According to TASK, interstitial O near the interface of amorphous Al2O3 on bixbyite In2O3(001) (0.0 Å into the amorphous Al2O3 from interface 2, bonded to 1 Al + 1 In + 1 O at charge +2, bonded to 4 In at charge -2) (remark: one site in one model; a metastable level in HSE06; the defect moves or rebonds away from this site; its depth differs with its charge; the same calculation in HSE06 missed its lab check) has a charge-transition level (0/-1) above the valence band edge of bixbyite In2O3 of 1.97 eV and a charge-transition level (-1/-2) above the valence band edge of bixbyite In2O3 of 1.70 eV.